1. LaFeRhP2 [I-4m2]: r2SCAN meta-GGA electric field gradient V_zz at La -2.37 ×10²¹ V/m², La-site field-gradient asymmetry parameter 0.11, magnitude of C_Q(La) 11.8 MHz, highest NQR transition frequency for La 2.53 MHz, electric field gradient V_zz at Fe 4.21 ×10²¹ V/m², Fe-site field-gradient asymmetry parameter 0.10
2. La2MgCo9 [R3m]: r2SCAN meta-GGA electric field gradient V_zz at Mg -0.05 ×10²¹ V/m², Mg-site field-gradient asymmetry parameter 0.00, magnitude of C_Q(Mg) 0.217 MHz, highest NQR transition frequency for Mg 0.065 MHz
3. Sr3PtZn3 [C2/m]: r2SCAN meta-GGA N(E_F) with SOC 0.63 per eV per atom
4. Zn4Ta2O9 [Pbcn]: r2SCAN + spin-orbit coupling spin splitting ΔE_VB 0.00 meV, α (VB spin splitting) 0.00 eV Å, conduction-band spin splitting 0.00 meV, coefficient α of the linear-in-k spin splitting in the conduction band 0.00 eV Å
5. RbK2NaCl4 [Cmcm]: r2SCAN+rVV10 E_form -2.2 eV per atom
6. Co3Al3Si4 [Im-3m]: r2SCAN meta-GGA σ_abs/V for a small spherical nanoparticle in water at λ = 400–700 nm 12 μm²/μm³, σ_abs/V for a small spherical nanoparticle in water at λ = 700–1350 nm 6.2 μm²/μm³
7. PtAuGa2 [C2/m]: r2SCAN meta-GGA second-order elastic constant C44 41.4 GPa, second-order elastic constant C55 42.6 GPa, second-order elastic constant C66 4.8 GPa, second-order elastic constant C15 -3.7 GPa, second-order elastic constant C25 3.8 GPa, second-order elastic constant C35 0.2 GPa
8. NiPdIn2 [Fm-3m]: r2SCAN meta-GGA ω_p 7.33 eV, rms Fermi velocity ⟨v_F²⟩^(1/2) 9.53 ×10⁵ m/s, ρ_0λ product 8.76 ×10⁻¹⁶ Ω m²
9. MnNiCu2 [P4/mmm]: r2SCAN meta-GGA avg. Bader vol. (Mn) 10.8 Å^3, avg. Bader vol. (Ni) 12.4 Å^3, avg. Bader vol. (Cu) 12.2 Å^3
10. Cs2Co3ScF12 [P-1]: r2SCAN+U distance between the nearest cobalt and fluorine atoms 1.87 angstrom, distance between the nearest scandium and fluorine atoms 2.00 angstrom, distance between the nearest cesium and fluorine atoms 3.09 angstrom
11. CrFe3Ir4 [I4/mmm]: r2SCAN meta-GGA modulus of rigidity 127 GPa, tensile modulus 323 GPa, ν 0.28, density 15.4 g/cm³, incompressibility K 238 GPa, universal anisotropy index A^U 1.1
12. Ta2V3Mn [P63/mmc]: r2SCAN meta-GGA number of electrons in occupied 5d states per Ta atom 4.0, band center ε_5d − E_F of occupied Ta states -2.06 eV, number of electrons in occupied 3d states per V atom 4.0, band center ε_3d − E_F of occupied V states -1.79 eV, number of electrons in occupied 3d states per Mn atom 5.9, band center ε_3d − E_F of occupied Mn states -1.96 eV
13. TaMn4Al [F-43m]: r2SCAN meta-GGA ω_p 2.59 eV, rms Fermi velocity ⟨v_F²⟩^(1/2) 2.11 ×10⁵ m/s, ρ_0λ product 16.6 ×10⁻¹⁶ Ω m²
14. Sb4Se3SI4 [Pm], 121Sb Mössbauer spectroscopy: r2SCAN+rVV10 average isomer shift relative to InSb -6.32 mm/s
15. Tl3VCl6 [P21/c]: r2SCAN+U+rVV10 V-site μ_spin magnitude (incl. SOC) 1.76 Bohr magnetons, net spin magnetic moment including spin–orbit interaction 2.00 μB per formula unit
16. Sr2In3Al [Cm]: r2SCAN meta-GGA ω_p 2.71 eV, rms Fermi velocity ⟨v_F²⟩^(1/2) 5.66 ×10⁵ m/s, ρ_0λ product 40.9 ×10⁻¹⁶ Ω m², minimum plasma energy ħω_p 2.16 eV, ω_p,max 3.24 eV, figure of merit ρλ along the optimal transport axis 30.4 ×10⁻¹⁶ Ω m²
17. NiIrCu2 [P4mm]: r2SCAN meta-GGA Ni-site μ_spin magnitude (incl. SOC) 0.68 Bohr magnetons, Ir-site μ_spin magnitude (incl. SOC) 0.60 Bohr magnetons, net spin magnetic moment including spin–orbit interaction 1.27 μB per formula unit
18. CuAg2In4 [C2/m]: r2SCAN meta-GGA absorptive part of the interband relative permittivity at 3 eV 6.2, absorptive part of the interband relative permittivity at 5 eV 2.7
19. KReBr6 [C2/c]: r2SCAN meta-GGA site-averaged Re spin moment (incl. induced contributions) 1.99 Bohr magnetons
20. Ho2Mo2C3 [C2/m]: r2SCAN meta-GGA absorptive part of the interband relative permittivity at 3 eV 13, absorptive part of the interband relative permittivity at 5 eV 9.1
21. BaZnSn [P63/mmc]: r2SCAN meta-GGA number of electrons in occupied 5p states per Sn atom 4.2, band center ε_5p − E_F of occupied Sn states -1.74 eV
22. Ba3SrMo2O9 [P-3m1]: r2SCAN+U electron effective mass m* 1.30 m0
23. ZrZnAl [Imma]: r2SCAN meta-GGA volume per atom 17 Å^3/atom
24. TiTa4Nb3 [Pmmm]: r2SCAN meta-GGA volume per atom 18 Å^3/atom